First-principles data

compound & space group & system & method & remark & result \\
\hline
Zn6SeTe5 & Pm & neutral Te vacancy (site 1 of 5), 24-atom cell & PBEsol & - & calculated largest spacing between adjacent energy levels near the Fermi level 0.540 eV; calculated E$_{LUMO}$ − E$_{HOMO}$ 0.540 eV \\
Ag$_{2}$ZnSiTe$_{4}$ & I$\bar{4}$2m & - & DD-r2SCANH & - & calculated largest spacing between adjacent energy levels near the Fermi level 0.989 eV; calculated E$_{LUMO}$ − E$_{HOMO}$ 0.989 eV \\
orthorhombic indium vanadate & - & gallium dopant on a vanadium site, site fraction 1/6 & PBEsol & doubtful & calculated largest spacing between adjacent energy levels near the Fermi level 2.675 eV \\
ZrTi$_{2}$SiO$_{8}$ & Cmmm & neutral silicon-on-zirconium antisite, 48 atoms per supercell & r2SCAN0 & - & calculated largest spacing between adjacent energy levels near the Fermi level 4.316 eV; calculated E$_{LUMO}$ − E$_{HOMO}$ 4.316 eV \\
Al$_{4}$TiGeO$_{10}$ & Amm2 & neutral oxygen monovacancy (next to 3 Al and 1 Ti), 48 atoms per supercell & HSE06 & - & calculated largest spacing between adjacent energy levels near the Fermi level 3.178 eV; calculated E$_{LUMO}$ − E$_{HOMO}$ 1.828 eV \\
MgP$_{2}$ & P4$_{3}$2$_{1}$2 & calcium dopant on a magnesium site, site fraction 1/16 & r2SCAN0 & - & calculated largest spacing between adjacent energy levels near the Fermi level 2.815 eV; calculated E$_{LUMO}$ − E$_{HOMO}$ 2.815 eV \\
CsRbBr$_{2}$F$_{2}$ & I4mm & barium dopant on a rubidium site, site fraction 1/5 & DD-r2SCANH & - & calculated largest spacing between adjacent energy levels near the Fermi level 4.109 eV; calculated E$_{LUMO}$ − E$_{HOMO}$ 4.109 eV; total magnetic moment per cell 1 μB; largest on-site spin moment 0.465 μB \\
K2Pb2Ge2O7 & P-3 & neutral O vacancy (2-fold site), 26-atom cell & HSE06 & - & calculated largest spacing between adjacent energy levels near the Fermi level 4.020 eV; calculated E$_{LUMO}$ − E$_{HOMO}$ 4.020 eV \\